Computed values

amorphous oxide of In and Ga in the atomic ratio 1:5, Ga atom (bonded to 4 O; 2.44 Å from the defect) at interstitial H (charge -1; as H on metal; nearest metals Ga at 1.6 Å, Ga at 2.3 Å, Ga at 2.4 Å, Ga at 2.8 Å and Ga at 3.0 Å); r2SCAN (remark: such values missed their lab check; a learned potential made the glass; usually not the lowest form at this charge); ⁷¹Ga quadrupole coupling constant (C_Q): -16.5 MHz; ηQ: 0.21
Ni(111) (clean surface), ordered monolayer of the carboxylic acid C13H10O2 (R-COOH → RCOO* + ½ H2, R = biphenyl-4-yl), 2-molecule cell, 3.85 molecules/nm²; rev-vdW-DF2 (remark: this kind of calculation missed its lab check; such changes were mostly too negative); work function change upon coating: -1.52 eV
pristine (0001) facet of β-phase Si3N4, N atom (in C8H19N2Si; bonded to C and Si, and to Si of the surface; N-C 1.49 Å, N-Si 1.75 Å, N-surface Si 1.71 Å) of reacted SiH2(NHtBu)2 (split into C8H19N2Si (on N and Si), H (on Si) and 2 × H (on N)), adsorbed at a surface density of 0.67 × 10¹⁴ per cm²; HSE06 ΔSCF on r2SCAN+rVV10 geometries (remark: not checked against measurements; the surface is metastable, as it has a lower form; other products may be lower); core-level N 1s binding-energy shift (relative to N bonded to H, C and Si in gaseous SiH2(NHtBu)2): -0.51 eV
Te on Si's site near the interface of pseudomorphic Si0.75Ge0.25 on Si(001), 2.1 Å into the Si0.75Ge0.25 from interface 1, at a site bonded to 4 Si; HSE06 (remark: one site in one model; includes a wider rearrangement of the stack; this method missed its lab check); vertical CTL from q = +2 to q = +1 with respect to the Si0.75Ge0.25 VBM: 0.54 eV; reorganization energy in the final charge state, q = +2 → +1: 0.03 eV; vertical CTL from q = +1 to q = +2 with respect to the Si0.75Ge0.25 VBM: 0.48 eV; reorganization energy in the final charge state, q = +1 → +2: 0.02 eV; mass-weighted displacement ΔQ between charge states +2 and +1: 0.5 amu^½ Å
gaseous InMe3(NHMe2), name: (dimethylamine)trimethylindium; binary-encounter-Bethe (BEB) theory on G0W0 levels//ωB97X-D3(BJ) (remark: not checked against measurements); Maxwellian electron-impact ionization rate coefficient at Te = 2 eV: 8.2e-16 m³/s; Maxwellian electron-impact ionization rate coefficient at Te = 3 eV: 5.8e-15 m³/s; Maxwellian electron-impact ionization rate coefficient at Te = 5 eV: 3.4e-14 m³/s; Maxwellian electron-impact ionization rate coefficient at Te = 10 eV: 1.7e-13 m³/s
baddeleyite-type HfO2, pair made of an In atom occupying a Hf lattice site and a Lu atom occupying a Hf lattice site (In_Hf–Lu_Hf), charge -1, spin 1/2, about C1 symmetry, nucleus: O with 1 Hf at 2.10 Å, 1 Lu at 2.23 Å and 1 In at 2.28 Å, with the most spin; r2SCAN on HSE06 geometries (remark: this charge is never the stable one; in a test radical the isotropic part was over 25% off the all-electron value); Fermi contact hyperfine coupling a_iso of ¹⁷O: -82.9 MHz; ¹⁷O anisotropic hfi parameter (A∥ − a)/2: -107 MHz
bilayer of GaSe-type GaInS2 (S-Ga-In-S from the bottom) on GaSe-type GaInS2 (S-In-Ga-S from the bottom) in AbbA BccB stacking, stacking order: bottom → top, anions: uppercase; r2SCAN+rVV10 (remark: not checked against measurements); interlayer spacing d (between the facing atomic planes): 3.126 Å; potential step ΔV (upper minus lower vacuum): -0.2 mV; interlayer shear phonon frequency with the layers treated as rigid: 15.9 cm-1; interlayer breathing mode frequency in the rigid-layer approximation: 27.6 cm-1; average electrostatic potential at the top-layer atoms relative to the bottom-layer atoms: -0.8 mV; interlayer charge transfer (electrons moved from the lower to the upper layer): 0.41 ×10¹² cm⁻²
amorphous mixed oxide of indium, gallium and zinc in the atomic proportions 1:3:2, Ga atom (bonded to 4 O at 1.78 to 1.88 Å), non-defective cell, melt-quench realization 8; HSE06 on r2SCAN geometries (remark: such values missed their lab check; a learned potential made the glass); ⁷¹Ga quadrupole coupling constant (C_Q): -19.6 MHz